First-principles data

When Zr2SbO3 (space group P4/nmm) is calculated with r²SCAN, the ρ is 7.00 g/cm³, the E_compound − E_competing phases is 163 meV atom⁻¹, the crystal binding energy relative to isolated atoms is 6.54 eV per atom and the density of states at the Fermi level is 0.20 per eV per atom.
When NbSbO5 (space group Cc, No. 9) is calculated with r²SCAN, the ρ is 5.92 g/cm³, the E_compound − E_competing phases is 7 meV atom⁻¹ and the crystal binding energy relative to isolated atoms is 5.45 eV per atom.
We ran r²SCAN+rVV10 on Hf10Ta2Be4HgSi8Te4 (space group C2/m, No. 12) and found that its ρ is 9.44 g/cm³ and its density of states at the Fermi level is 0.28 per eV per atom.
We ran r²SCAN on Sc2Fe3Co (space group P63/mmc, No. 194) and found that its ρ is 6.02 g/cm³, its E_compound − E_competing phases is 22 meV atom⁻¹, its crystal binding energy relative to isolated atoms is 4.69 eV per atom and its density of states at the Fermi level is 0.37 per eV per atom.
We ran r²SCAN on CrFeCo2 (space group Ama2, No. 40) and found that its ρ is 8.16 g/cm³, its E_compound − E_competing phases is 243 meV atom⁻¹, its crystal binding energy relative to isolated atoms is 4.27 eV per atom and its density of states at the Fermi level is 0.60 per eV per atom.
When Rh2Te3 (space group R-3c, No. 167) is calculated with r²SCAN, the ρ is 8.43 g/cm³, the E_compound − E_competing phases is 11 meV atom⁻¹, the crystal binding energy relative to isolated atoms is 3.97 eV per atom and the density of states at the Fermi level is 0.30 per eV per atom.
We ran r²SCAN on MnRhZnSn (space group I-4m2) and found that its ρ is 8.93 g/cm³, its E_compound − E_competing phases is 138 meV atom⁻¹, its crystal binding energy relative to isolated atoms is 3.55 eV per atom and its density of states at the Fermi level is 0.29 per eV per atom.
We ran r²SCAN+rVV10 on Mg4CdTe5 (space group I-4) and found that its ρ is 4.19 g/cm³, its E_compound − E_competing phases is 2 meV atom⁻¹ and its crystal binding energy relative to isolated atoms is 3.02 eV per atom.